Calculated properties

| Compound | Symmetry | Method | Remark | Result |
|---|---|---|---|---|
| Bi(0001) on SrO-ended SrTiO3(001) (cubic perovskite structure) | - | r2SCAN+rVV10 with HSE06 band edges | - | n-type Schottky barrier height 2.18 eV |
| 1L-BiOBr in contact with TaN(110) | - | r2SCAN+rVV10 with HSE06 band edges | the sheet didn't stay whole; this method failed a lab check: a barrier's change between two contacts, against spectra | n-type Schottky barrier height 0.251 eV; p-type Schottky barrier height 2.86 eV |
| tetragonal HfO2(001) contacted by MAX-phase Ti2AlN(0001) | - | r2SCAN+rVV10 with HSE06 band edges | this method failed a lab check: a barrier's change between two metals on one substrate | n-type Schottky barrier height 1.17 eV; p-type Schottky barrier height 5.13 eV |
| Ccce AuSn4(001) on Fddd BaAu2P4(011) | - | r2SCAN+rVV10 | this method failed a lab check: work of separation | work of separation per unit area 1.16 J/m^2 |
| tetragonal Hf2Ge(112) on an orthorhombic TcP3(100) substrate | - | r2SCAN+rVV10 | - | minimum interfacial distance 2.46 Å; interface dipole Δ -1.64 eV |
| I4/mmm Pt2Si(100) on C2/c Ba2ZnO3(001) | - | r2SCAN+rVV10 with HSE06 band edges | this method failed a lab check: a barrier's change between two metals on one substrate | n-type Schottky barrier height 2.01 eV; p-type Schottky barrier height 2.45 eV |
| cubic Fe(100) on a cubic Ba2MgWO6(100) substrate | - | r2SCAN+rVV10 | this method failed a lab check: work of separation | work of separation per unit area 2.86 J/m^2 |
| tetragonal Cd4Te2SeS | I-42m | r2SCAN | - | calculated density 5.47 g/cm3; decomposition energy (negative if stable) 27 meV atom⁻¹; cohesive energy per atom 2.44 eV/atom |